Calculated properties

formula & system & functional & remark & change in standard Gibbs free energy at 25 °C [kJ mol⁻¹] \\
\hline
the aqueous conversion of [WO(C6H4O2)2(OH)]⁻ (distorted octahedral, singlet, ligand bound by 4 phenolic O) to [WO2(C6H4O2)(C6H5O2)(H2O)]⁻ (octahedral, singlet, ligand bound by 3 phenolic O, protonated at phenolic O) & balanced by liquid water; ligand, in any protonation state: catecholate & PBE0-D3(BJ)/SMD//B3LYP-D4 with no outer waters & not checked against measurements & 13.0 \\
the aqueous conversion of [WO(C2H3O2)(OH)2(H2O)2] (distorted octahedral, doublet, ligand bound by 1 carboxyl O) to [WO(C2H3O2)(OH)2(H2O)] (trigonal bipyramidal, doublet, ligand bound by 1 carboxyl O) & balanced by liquid water; ligand, in any protonation state: acetate & r2SCAN-D4/SMD//B3LYP-D4 with no outer waters & not checked against measurements & 16.2 \\
aqueous conversion of [Co(NH2OH)3(H2O)3]²⁺ (octahedral, quartet, ligand bound by 1 O on N and 2 amine N, protonated at O on N ×2 and amine N) to [Co(NH2OH)3(H2O)3]²⁺ (octahedral, doublet, ligand bound by 3 amine N, protonated at O on N ×3) & ligand, in any protonation state: hydroxylamine & ωB97M-V/SMD//B3LYP-D4 with no outer waters & not checked against measurements & 37.5 \\
aqueous conversion of [Zn(C10H8N2)(H2O)4]²⁺ (octahedral, singlet, ligand bound by 2 ring N) to [Zn(C10H8N2)(H2O)3]²⁺ (trigonal bipyramidal, singlet, ligand bound by 2 ring N) & balanced by liquid water; ligand, in any protonation state: 2,2′-bipyridine & r2SCAN-D4/SMD//B3LYP-D4 with no outer waters & not checked against measurements & 8.6 \\
aqueous conversion of [Ce(C2O4)(OH)(H2O)5]⁺ (square antiprismatic, singlet, ligand bound by 2 carboxyl O) to [CeO(C2HO4)(H2O)4]⁺ (pentagonal bipyramidal, singlet, ligand bound by 2 carboxyl O, protonated at carboxyl O) & balanced by liquid water; ligand, in any protonation state: oxalate & PBE0-D3(BJ)/SMD//B3LYP-D4 with no outer waters & not checked against measurements & 5.1 \\
the aqueous conversion of [SiO2(C6H5O3)(OH)]²⁻ (tetrahedral, singlet, ligand bound by 1 phenolic O) to [Si(C6H5O3)(OH)5]²⁻ (octahedral, singlet, ligand bound by 1 phenolic O) & balanced by liquid water; ligand, in any protonation state: maltolate & r2SCAN-D4/SMD//B3LYP-D4 with no outer waters & not checked against measurements & 18.3 \\
aqueous conversion of [Ce(CH4N2O)(H2O)7]³⁺ (square antiprismatic, doublet, ligand bound by 1 carbonyl O) to [Ce(CH4N2O)(H2O)8]³⁺ (tricapped trigonal prismatic, doublet, ligand bound by 1 carbonyl O) & balanced by liquid water; ligand, in any protonation state: urea & ωB97M-V/SMD//B3LYP-D4 with 12 explicit outer waters and a learned potential's vibrations & not checked against measurements; unsure by about 10 kJ/mol & 20.0 \\
the aqueous conversion of [WO2(H3SiO4)2(OH)]⁻ (distorted trigonal bipyramidal, singlet, ligand bound by 2 O, protonated at O ×6) to [WO2(H3SiO4)2(OH)(H2O)]⁻ (octahedral, singlet, ligand bound by 2 O, protonated at O ×6) & balanced by liquid water; ligand, in any protonation state: silicate & LC-ωPBE-D3(BJ)/SMD//B3LYP-D4 with no outer waters & not checked against measurements & 15.2 \\
aqueous conversion of [Y(C6H4O2)(OH)(H2O)5] (dodecahedral, singlet, ligand bound by 2 phenolic O) to [Y(C6H4O2)(OH)(H2O)3] (octahedral, singlet, ligand bound by 2 phenolic O) & balanced by liquid water; ligand, in any protonation state: catecholate & PBE0-D3(BJ)/SMD//B3LYP-D4 with no outer waters & not checked against measurements & -3.4 \\
aqueous conversion of [Pb(C3H4N2)2(H2O)2]²⁺ (seesaw, singlet, ligand bound by 2 ring N, protonated at ring N ×2) to [Pb(C3H4N2)2(H2O)4]²⁺ (pentagonal pyramidal, singlet, ligand bound by 2 ring N, protonated at ring N ×2) & balanced by liquid water; ligand, in any protonation state: imidazole & ωB97M-V/SMD//B3LYP-D4 with 12 explicit outer waters and a learned potential's vibrations & not checked against measurements; unsure by about 10 kJ/mol & 0.0 \\
aqueous conversion of [Mn(C6H5O7)(H2O)3] (octahedral, quintet, ligand bound by 1 alcohol O and 2 carboxyl O, protonated at carboxyl O) to [Mn(C6H5O7)(H2O)2] (square pyramidal, quintet, ligand bound by 1 alcohol O and 2 carboxyl O, protonated at carboxyl O) & balanced by liquid water; ligand, in any protonation state: citrate & LC-ωPBE-D3(BJ)/SMD//B3LYP-D4 with no outer waters & not checked against measurements & 12.6 \\
aqueous conversion of [Ca(C6H5O7)(OH)(H2O)3]²⁻ (distorted capped trigonal prismatic, singlet, ligand bound by 1 alcohol OH and 2 carboxyl O, protonated at coordinated alcohol O) to [Ca(C6H5O7)(OH)(H2O)2]²⁻ (octahedral, singlet, ligand bound by 1 alcohol OH and 2 carboxyl O, protonated at coordinated alcohol O) & balanced by liquid water; ligand, in any protonation state: citrate & PBE0-D3(BJ)/SMD//B3LYP-D4 with no outer waters & not checked against measurements & 16.2 \\
aqueous conversion of [Ba(H2PO4)(H2O)8]⁺ (capped square antiprismatic, singlet, ligand bound by 1 phosphoryl O, protonated at phosphoryl O ×2) to [Ba(H2PO4)(H2O)6]⁺ (square antiprismatic, singlet, ligand bound by 1 phosphoryl O and 1 phosphoryl OH, protonated at coordinated phosphoryl O and phosphoryl O) & balanced by liquid water; ligand, in any protonation state: phosphate & r2SCAN-D4/SMD//B3LYP-D4 with no outer waters & not checked against measurements & -11.6 \\
the aqueous conversion of [Fe(C10H12N2O8)(OH)]²⁻ (distorted pentagonal bipyramidal, sextet, ligand bound by 2 amine N and 4 carboxyl O) to [Fe(C10H12N2O8)(OH)]²⁻ (octahedral, sextet, ligand bound by 2 amine N and 3 carboxyl O) & ligand, in any protonation state: ethylenediaminetetraacetate & ωB97M-V/SMD//B3LYP-D4 with no outer waters & not checked against measurements & -6.6 \\
aqueous conversion of [Ba(C3H2O4)(H2O)8] (tricapped trigonal prismatic, singlet, ligand bound by 1 carboxyl O) to [Ba(C3H2O4)(H2O)6] (dodecahedral, singlet, ligand bound by 2 carboxyl O) & balanced by liquid water; ligand, in any protonation state: malonate & r2SCAN-D4/SMD//B3LYP-D4 with no outer waters & not checked against measurements & -14.5 \\
the aqueous conversion of [Hf(C9H6NO)(OH)3(H2O)] (distorted octahedral, singlet, ligand bound by 1 phenolic O and 1 ring N) to [Hf(C9H6NO)(OH)3(H2O)2] (octahedral, singlet, ligand bound by 1 phenolic O) & balanced by liquid water; ligand, in any protonation state: 8-hydroxyquinolinate & LC-ωPBE-D3(BJ)/SMD//B3LYP-D4 with no outer waters & not checked against measurements & 22.8 \\